First-principles data

[PBEsol] alpha-quartz SiO2: energy relative to the Ima2 phase = -3.62 meV per atom